Simulation summary

[HSE06] cesium potassium thallium chloride (CsKTl2Cl8) in #82: calculated bandgap = 3.79 eV